DFT (PBE) predicts that Si4Ge3C (space group P-43m) has a density of states within about 0.4 eV of the Fermi energy of 0.100 states/eV per atom, a VRH shear modulus G of 63.52 GPa, a VRH-averaged elastic modulus E of 154.9 GPa, an alloy formation enthalpy from the F4̄3m parent compounds SiGe and SiC of 268.6 meV atom⁻¹, a Voigt-Reuss-Hill Poisson ratio ν_VRH of 0.220 and an empirically estimated Vickers hardness of 9.591 GPa.
WC gives a Ga_As[0] center in trigonal Ga₃AlN₃As (space group P3m1, trigonal) (supercell of 32 atoms) a density of states within about 0.4 eV of the Fermi energy of 0.111 states/eV per atom.
DFT (PBE) gives B substituting for C (4-fold site) in WSiC2 (space group R3m) (1 in 14) a density of states within about 0.4 eV of the Fermi energy of 0.403 states/eV per atom.
DFT (r2SCAN) gives an As_Ge center in cubic Si₄GeC₃ (space group P4̄3m, cubic) (sublattice concentration 1/4) a density of states within about 0.4 eV of the Fermi energy of 0.042 states/eV per atom.
DFT (PBEsol) predicts that monoclinic osmium iron nickel boride (OsFe₂NiB₄) (space group Pm, monoclinic) has a density of states within about 0.4 eV of the Fermi energy of 0.596 states/eV per atom, a DOS spin polarization near EF of -39.20 % and a largest local magnetic moment (spin contribution) of 1.395 Bohr magnetons.
r2SCAN+SOC gives a Ta_Ti center in orthorhombic HfTiGe₂Si₂ (space group F222, orthorhombic) (sublattice concentration 1/6) a density of states within about 0.4 eV of the Fermi energy of 0.301 states/eV per atom.
DFT (r2SCAN) predicts that Nb substituting for Mo (site 1 of 4) in TiMo7 (space group Cmmm) (14.3% Nb) has a density of states within about 0.4 eV of the Fermi energy of 0.620 states/eV per atom.
DFT (PBEsol) gives an In_Ga center in hexagonal intermetallic Ti₂Ga (space group P6₃/mmc, hexagonal) (sublattice concentration 1/12) a density of states within about 0.4 eV of the Fermi energy of 1.079 states/eV per atom.
r2SCAN+D3(BJ) gives rhombohedral Ge₃C (space group R3m, rhombohedral) a density of states within about 0.4 eV of the Fermi energy of 0.105 states/eV per atom.
rev-vdW-DF2 gives an In_Ge center (site 2 of 2) in R8 Ge (sublattice concentration 1/32) a density of states within about 0.4 eV of the Fermi energy of 0.198 states/eV per atom.
DFT (r2SCAN) predicts that TaNbS4 (space group P2/m) has a density of states within about 0.4 eV of the Fermi energy of 0.482 states/eV per atom.
DFT (PBEsol) gives a Zr_Ta center in monoclinic intermetallic TaWMo₂ (space group P2/m, monoclinic) (25% Zr doping) a density of states within about 0.4 eV of the Fermi energy of 0.509 states/eV per atom.
DFT (PBEsol) predicts that a V_C[0] center in rhombohedral titanium niobium carbide (TiNbC₂) (space group R3̄m, rhombohedral) (supercell of 28 atoms) has a density of states within about 0.4 eV of the Fermi energy of 0.285 states/eV per atom.
DFT (PBEsol) gives Rh3AgCu4 (space group P3m1) a density of states within about 0.4 eV of the Fermi energy of 0.872 states/eV per atom and a DOS spin polarization near EF of -2.46 %.
SCAN gives C14 ScRu₂ a density of states within about 0.4 eV of the Fermi energy of 0.950 states/eV per atom.
DFT (r2SCAN) gives monoclinic ordered Mo₀.₅W₀.₅O₂ (space group Pc, monoclinic) a density of states within about 0.4 eV of the Fermi energy of 0.204 states/eV per atom.
PBE+D3(BJ) gives trigonal ordered Hf₀.₂Ti₀.₈Se₂ (space group P3̄m1, trigonal) a density of states within about 0.4 eV of the Fermi energy of 0.298 states/eV per atom.
GFN1-xTB (tight binding) gives trigonal GeSi₅C₅Sn (space group P3m1, trigonal) a density of states within about 0.4 eV of the Fermi energy of 0.078 states/eV per atom.
DFT (PBE) predicts that a neutral Ni vacancy in Co2NiSi6 (space group P-3m1) (36-atom cell) has a density of states within about 0.4 eV of the Fermi energy of 0.280 states/eV per atom.
DFT (PBE) predicts that an Al_Nb[0] center in tetragonal Ta₂Nb₂CuAgAl₁₀ (space group I4/mmm, tetragonal) (supercell of 32 atoms) has a density of states within about 0.4 eV of the Fermi energy of 0.407 states/eV per atom.
rSCAN predicts that Sb substituting for Sn in Si2GeSn (space group P3m1) (1 in 9) has a density of states within about 0.4 eV of the Fermi energy of 0.127 states/eV per atom.
LAK predicts that CsCl-type LuIr (remark: doubtful) has a density of states within about 0.4 eV of the Fermi energy of 0.261 states/eV per atom.
DFT (PBEsol) predicts that orthorhombic intermetallic LaCoAl₄ (space group Pmma, orthorhombic) has a density of states within about 0.4 eV of the Fermi energy of 0.299 states/eV per atom.
MS2 gives NaTl-type LiGa a density of states within about 0.4 eV of the Fermi energy of 0.197 states/eV per atom.
DFT (PBE) gives a Mn_Mo center in bcc Mo (sublattice concentration 1/32) a density of states within about 0.4 eV of the Fermi energy of 0.683 states/eV per atom, a DOS spin polarization near EF of 7.93 %, a total spin magnetic moment of the cell of 2.644 Bohr magnetons and a largest local magnetic moment (spin contribution) of 2.600 Bohr magnetons.
r2SCAN+rVV10 gives a Ga_Si center (site 1 of 2) in monoclinic NbTi₃Si₂Ge₂ (space group Pm, monoclinic) (sublattice concentration 1/8) a density of states within about 0.4 eV of the Fermi energy of 0.527 states/eV per atom.
DFT (PBE) predicts that a Sb_Ge center in tetragonal cerium copper germanide (CeCu₂Ge₂) (space group I4/mmm, tetragonal) (sublattice concentration 1/10) (remark: doubtful) has a density of states within about 0.4 eV of the Fermi energy of 1.162 states/eV per atom, a DOS spin polarization near EF of 62.52 % and a total spin magnetic moment of the cell of 3.864 Bohr magnetons.
PW91 predicts that delta-MoN (space group P63mc) has a density of states within about 0.4 eV of the Fermi energy of 0.399 states/eV per atom.
revPBE gives a N_C center in trigonal niobium carbide (Nb₂C) (space group P3̄m1, trigonal) (biaxial ε∥ = -1% on (0001), 11.1% N) a density of states within about 0.4 eV of the Fermi energy of 0.454 states/eV per atom.
DFT (r2SCAN) predicts that a Te_P center in hexagonal strontium copper phosphide (SrCuP) (space group P6₃/mmc, hexagonal) (sublattice concentration 1/8) (remark: doubtful) has a density of states within about 0.4 eV of the Fermi energy of 0.203 states/eV per atom.
DFT (LDA) gives a Sb_Si center (next to 1 C) in trigonal Si₃CGe₂ (space group P3m1, trigonal) (sublattice concentration 1/12) a density of states within about 0.4 eV of the Fermi energy of 0.172 states/eV per atom.
DFT (PBEsol) gives tetragonal intermetallic SrIr₂ (space group I4₁/amd, tetragonal) (-1% biaxial strain in the (001) plane) a density of states within about 0.4 eV of the Fermi energy of 0.963 states/eV per atom.